Calculated properties

1. In₂O₃ in the amorphous phase, O atom (bonded to 4 In; 3.01 Å from the defect) at an O vacancy (charge 0; the missing O was bonded to 4 In; nearest metals In at 1.7 Å, In at 2.2 Å, In at 2.3 Å, In at 2.6 Å and In at 3.8 Å): HSE06 on r2SCAN geometries (remark: such values missed their lab check; a learned potential made the glass; it may ionize in a larger cell; includes a lasting rearrangement of the glass) C_Q (e²qQ/h) of ¹⁷O 2.21 MHz
2. underdense amorphous InGaZnO₄ of density 5.53 g/cm³, O atom (bonded to 2 In and 1 Ga; 3.90 Å from the defect) at interstitial H (charge -1; as H on metal; nearest metals Ga at 1.5 Å, Ga at 2.7 Å, Ga at 2.8 Å, Ga at 3.2 Å and Zn at 3.3 Å): HSE06 on r2SCAN geometries (remark: such values missed their lab check; a learned potential made the glass; usually not the lowest form at this charge; includes a lasting rearrangement of the glass) C_Q (e²qQ/h) of ¹⁷O 5.63 MHz
3. amorphous In-Ga-Zn oxide (In:Ga:Zn = 3:1:1), O atom (of a hydroxyl; neighbours Zn at 2.05 Å (which has 5 O), In at 2.21 Å (5 O), In at 2.50 Å (7 O); H at 0.979 Å; 0.98 Å from the defect) at interstitial H (charge -1; as a hydroxyl; nearest metals Zn at 2.6 Å, In at 2.9 Å, In at 2.9 Å, Ga at 3.0 Å and In at 3.1 Å): r²SCAN (remark: such values missed their lab check; a learned potential made the glass; it may ionize in a larger cell; metals trap two of the electrons, and in HSE06 such forms are almost never as stable as charge +1) C_Q (e²qQ/h) of ¹⁷O -5.49 MHz, quadrupole asymmetry parameter η 0.40
4. non-crystalline In–Ga–Zn oxide with [In]:[Ga]:[Zn] = 2:3:1, O atom (neighbours Ga at 1.87 Å (which has 4 O), Zn at 2.06 Å (5 O), In at 2.15 Å (4 O), Zn at 2.34 Å (3 O); 2.36 Å from the defect) at an O vacancy with one H 2.9 Å away (charge -1; as H on metal; the missing O was bonded to 2 In and 2 Ga; the metals nearest to the vacant site are Zn at 0.9 Å, In at 2.2 Å, In at 2.4 Å, Ga at 2.6 Å and Zn at 3.4 Å): r²SCAN (remark: such values missed their lab check; a learned potential made the glass; metals trap two of the electrons, and in HSE06 such forms are almost never as stable as charge +1) C_Q (e²qQ/h) of ¹⁷O 3.69 MHz, quadrupole asymmetry parameter η 0.58
5. amorphous InZnO_x (In/Zn = 1/1), O atom (bonded to 2 In and 2 Zn; 2.83 Å from the defect) at interstitial H (charge +1; as a hydroxyl; nearest metals In at 2.6 Å, In at 2.7 Å, In at 2.8 Å, Zn at 3.0 Å and In at 3.1 Å): HSE06 on r2SCAN geometries (remark: such values missed their lab check; a learned potential made the glass) C_Q (e²qQ/h) of ¹⁷O -2.21 MHz
6. amorphous GaZnO_x (Ga/Zn = 2/1), O atom (bonded to 1 Ga and 2 Zn; 3.23 Å from the defect) at an O vacancy (charge +2; the missing O was bonded to 3 Ga; nearest metals Ga at 1.7 Å, Ga at 1.9 Å, Ga at 2.5 Å, Ga at 3.3 Å and Zn at 3.3 Å): r²SCAN (remark: such values missed their lab check; a learned potential made the glass; includes a lasting rearrangement of the glass; the sign means little, as η is near 1) C_Q (e²qQ/h) of ¹⁷O -3.20 MHz, quadrupole asymmetry parameter η 0.95
7. non-crystalline In–Ga–Zn oxide with [In]:[Ga]:[Zn] = 3:2:1, O atom (bonded to 4 In; 3.89 Å from the defect) at interstitial H (charge -1; as H on metal; nearest metals In at 1.8 Å, In at 1.9 Å, In at 2.7 Å, In at 3.0 Å and Zn at 3.2 Å): HSE06 on r2SCAN geometries (remark: such values missed their lab check; a learned potential made the glass; usually not the lowest form at this charge) C_Q (e²qQ/h) of ¹⁷O 2.30 MHz
8. amorphous GaZnO_x (Ga/Zn = 1/1), O atom (neighbours Ga at 1.84 Å (which has 4 O), Ga at 1.90 Å (4 O), Ga at 1.91 Å (4 O); 2.87 Å from the defect) at an O vacancy holding one H (charge +1; as H on metal; the missing O was bonded to 1 Ga and 2 Zn; nearest metals Zn at 1.6 Å, Zn at 1.9 Å, Ga at 2.8 Å, Ga at 3.2 Å and Ga at 3.4 Å): r²SCAN (remark: such values missed their lab check; a learned potential made the glass; includes a lasting rearrangement of the glass) C_Q (e²qQ/h) of ¹⁷O 5.84 MHz, quadrupole asymmetry parameter η 0.50
9. amorphous InGaO_x (In/Ga = 1/2), O atom (bonded to 1 In and 3 Ga; to 3 Ga without the defect; 3.50 Å from the defect) at an O vacancy (charge 0; the missing O was bonded to 2 In and 1 Ga; nearest metals Ga at 1.6 Å, In at 1.7 Å, In at 2.7 Å, In at 2.9 Å and Ga at 3.4 Å): LAK on r2SCAN geometries (remark: such values missed their lab check; a learned potential made the glass) C_Q (e²qQ/h) of ¹⁷O 2.98 MHz
10. non-crystalline In–Ga–Zn oxide with [In]:[Ga]:[Zn] = 4:1:1, O atom (bonded to 4 In; 3.94 Å from the defect) at an O vacancy holding two H (charge 0; as two H on metals; the missing O was bonded to 4 In; nearest metals In at 2.1 Å, In at 2.2 Å, In at 2.3 Å, In at 2.4 Å and Ga at 3.2 Å): LAK on r2SCAN geometries (remark: such values missed their lab check; a learned potential made the glass) C_Q (e²qQ/h) of ¹⁷O 1.60 MHz
11. non-crystalline In–Ga–Zn oxide with [In]:[Ga]:[Zn] = 2:1:1, O atom (bonded to 1 In, 1 Ga and 2 Zn; 2.83 Å from the defect) at an O vacancy holding one H (charge +1; as H on metal; the missing O was bonded to 3 In and 1 Zn; nearest metals In at 2.0 Å, Zn at 2.0 Å, In at 2.3 Å, In at 2.4 Å and Ga at 3.2 Å): HSE06 on r2SCAN geometries (remark: such values missed their lab check; a learned potential made the glass) C_Q (e²qQ/h) of ¹⁷O 4.17 MHz
12. non-crystalline In–Ga–Zn oxide with [In]:[Ga]:[Zn] = 2:1:3, O atom (neighbours Zn at 1.98 Å (which has 4 O), In at 2.08 Å (5 O), Zn at 2.28 Å (5 O), In at 2.30 Å (5 O); 2.66 Å from the defect) at interstitial H (charge -1; as H on metal; nearest metals Zn at 1.6 Å, In at 1.9 Å, In at 3.1 Å, In at 3.3 Å and Zn at 3.5 Å): LAK on r2SCAN geometries (remark: such values missed their lab check; a learned potential made the glass; usually not the lowest form at this charge) C_Q (e²qQ/h) of ¹⁷O 3.92 MHz, quadrupole asymmetry parameter η 0.12
13. amorphous InGaO_x (In/Ga = 1/5), O atom (bonded to 3 Ga; 2.66 Å from the defect) at interstitial H (charge -1; as H on metal; nearest metals Ga at 1.6 Å, Ga at 2.3 Å, Ga at 2.4 Å, Ga at 2.9 Å and In at 3.2 Å): LAK on r2SCAN geometries (remark: such values missed their lab check; a learned potential made the glass; usually not the lowest form at this charge) C_Q (e²qQ/h) of ¹⁷O 6.80 MHz
14. amorphous InGaO_x (In/Ga = 2/1), O atom (bonded to 1 In and 2 Ga at 1.84 to 2.10 Å), defect-free, quenched sample 3: r²SCAN (remark: such values missed their lab check; a learned potential made the glass) C_Q (e²qQ/h) of ¹⁷O 4.62 MHz, quadrupole asymmetry parameter η 0.28
15. non-crystalline In–Ga–Zn oxide with [In]:[Ga]:[Zn] = 10:1:1, O atom (bonded to 3 In and 1 Zn at 2.00 to 2.28 Å), defect-free, quenched sample 7: HSE06 on r2SCAN geometries (remark: such values missed their lab check; a learned potential made the glass) C_Q (e²qQ/h) of ¹⁷O 2.53 MHz
16. non-crystalline In–Ga–Zn oxide with [In]:[Ga]:[Zn] = 1:4:1, O atom (bonded to 4 Ga at 1.89 to 2.12 Å), defect-free, quenched sample 8: HSE06 on r2SCAN geometries (remark: such values missed their lab check; a learned potential made the glass) C_Q (e²qQ/h) of ¹⁷O 1.92 MHz